Calculated properties

Crystal, Space group, Theory, Result
MoPt2-type VPt2, -, r2SCAN, DOS at the Fermi level (SOC included) 0.52 per eV per atom; cohesive energy E_c including the spin-orbit interaction 5.57 eV per atom
Pt3Si4, C2/m, r2SCAN, DOS at the Fermi level (SOC included) 0.30 per eV per atom; cohesive energy E_c including the spin-orbit interaction 5.39 eV per atom
tetragonal Ni4PdPt4, I4/mmm, r2SCAN, DOS at the Fermi level (SOC included) 1.28 per eV per atom
SrAu2InGa, I-4m2, r2SCAN, DOS at the Fermi level (SOC included) 0.48 per eV per atom